Calculated properties

RPBE run on iridium oxide (IrO2) [P4_2/mnm, No. 136], rutile structure, shear on the (010) plane in the [001] direction, remaining stresses relaxed to zero (remark: the same calculation in r2SCAN missed its lab check; another distortion may set in much earlier) finished: ideal shear strength (ISS) taken as the first peak in true stress = 31.6 GPa
RPBE run on zirconium (Zr) [P6_3/mmc, No. 194], shear plane (0001), shear direction [1-100], remaining stresses zero (remark: the same calculation in r2SCAN missed its lab check) finished: ideal shear strength (ISS) taken as the first peak in true stress = 3.23 GPa
RPBE run on barium titanate (BaTiO3) [P4mm, No. 99], tetragonal perovskite, shear loading on (010) toward [101] with all other stresses fully relaxed (remark: the same calculation in r2SCAN missed its lab check; in r2SCAN the structure is unstable, or nearly so, even before it's strained; the structure may change to another form before the highest stress; the functionals may not fail in the same way; earlier instabilities weren't tested) finished: ideal shear strength (ISS) taken as the first peak in true stress = 7.69 GPa
HSE06 on r²SCAN geometries run on beryllium telluride (BeTe) [F-43m, No. 216], shear plane (111), shear direction [1-10], remaining stresses zero (remark: the same calculation in r2SCAN missed its lab check) finished: theoretical shear strength estimated at the r2SCAN peak-stress strain = 8.12 GPa
r²SCAN run on titanium aluminide (TiAl) [P4/mmm, No. 123], L1_0, shear on (111) along [1-10] with the remaining stress components relaxed to zero (remark: this method missed its lab check; run without spin, though a magnetic state lies lower at the highest stress) finished: ideal shear strength (ISS) taken as the first peak in true stress = 8.32 GPa, ratio of ideal shear strength to shear modulus = 0.134
r²SCAN run on boron arsenide (BAs) [F-43m, No. 216], shear plane (001), shear direction [110], remaining stresses zero (remark: this method missed its lab check) finished: ideal shear strength (ISS) taken as the first peak in true stress = 29.2 GPa, ratio of ideal shear strength to shear modulus = 0.187
r²SCAN+rVV10 run on zirconium disulfide (ZrS2) [P-3m1, No. 164], 1T, shear along [1-100] on (0001), with the other stress components fully relaxed (remark: this method missed its lab check; the indices depend on the axes' setting, which may be turned 180° about c from the usual one) finished: ideal shear strength (ISS) taken as the first peak in true stress = 0.44 GPa, ratio of ideal shear strength to shear modulus = 0.044
RPBE run on aluminum arsenide (AlAs) [F-43m, No. 216], shear plane (001), shear direction [100], remaining stresses zero (remark: the same calculation in r2SCAN missed its lab check) finished: ideal shear strength (ISS) taken as the first peak in true stress = 12.0 GPa
r²SCAN run on ZnS [P63mc], wurtzite structure, in shear on (0001) along [1-100], other stresses relaxed (remark: this method missed its lab check) finished: ideal shear strength (ISS) taken as the first peak in true stress = 5.91 GPa, ratio of ideal shear strength to shear modulus = 0.200
PBEsol run on iridium monosilicide (IrSi) [Pnma, No. 62], MnP-type, b < a < c, (101)[010] shear, all other stress components relaxed (remark: the same calculation in r2SCAN missed its lab check; in r2SCAN an instability sets in before the peak) finished: ideal shear strength (ISS) taken as the first peak in true stress = 11.9 GPa
RPBE run on hafnium disilicide (HfSi2) [Cmcm, No. 63], C49 phase (c < a < b setting), (010)[100] shear, remaining stress components relaxed to zero (remark: the same calculation in r2SCAN missed its lab check) finished: ideal shear strength (ISS) taken as the first peak in true stress = 13.9 GPa
r²SCAN run on ZrN [Fm-3m], under a constant hydrostatic pressure of 8 GPa, in shear on (110) along [1-10], other stresses relaxed, stress and strain counted from the hydrostatic state (remark: not checked against measurements; in r2SCAN an instability sets in before the peak) finished: ideal shear strength (ISS) taken as the first peak in true stress = 31.6 GPa, engineering shear strain at peak shear stress = 21 %